Computed values

Calculations on zinc-blende gallium mononitride in F-43m (+2.25% uniaxial strain along [111], other dimensions held) with HSE yield a theoretical electronic band gap of 2.78 eV. Experimentally, unstrained GaN (zincblende, F-43m) has a band gap of 3.3 eV (0 K).

Calculations on Y4Hf3ZrPb4 in C2/m with HSE yield a formation energy per atom of -0.44 eV/atom.

With HISS, we obtain for GaSnSe3 in P-31m (+1.5% biaxial strain in the (0001) plane, other dimensions held) a theoretical lowest direct band-gap energy E_dir of 1.226 eV.

Calculations on Ca2BiCl in R-3m with PET-MAD-S 1.6 (machine-learned potential) yield a shear modulus (VRH average) of 14.56 GPa, a Young's modulus (Voigt–Reuss–Hill average) of 37.31 GPa, a second-order elastic constant C11 of 48.86 GPa, a second-order elastic constant C12 of 23.47 GPa, a second-order elastic constant C13 of 15.35 GPa and a second-order elastic constant C33 of 50.10 GPa.